PBEsol with a finer k-mesh on r2SCAN+rVV10 geometries gives a shorted capacitor of polar (Pca21) Hf0.5Zr0.5O2 (001) between RuAl(110) electrodes (8 cation planes thick, ordered alloy, CsCl-type RuAl strained to fit the film, abrupt single-domain model, polarization counted from cubic fluorite, with 1/2 O removed and 1/2 N added for each outermost cation at its top interface, polarized away from the top interface) (remark: not checked against measurements; includes any change in the interface's reconstruction) an energy change from the stoichiometric interface (relative to O2 and N2 at 0 K, uncorrected) of 2.30 eV per O replaced.
LDA on r2SCAN+rVV10 geometries gives a short-circuited Ru(0001)/ZrO2(111)/Ru(0001) capacitor with a polar Pca2_1 film (6 cation planes thick, hcp Ru strained to fit the film, abrupt single-domain model, polarization counted from cubic fluorite, with 1/2 O removed and 1/2 F added for each outermost cation at its top interface, polarized away from the top interface) (remark: not checked against measurements; includes any change in the interface's reconstruction) an energy change from the stoichiometric interface (relative to O2 and F2 at 0 K, uncorrected) of 0.06 eV per O replaced.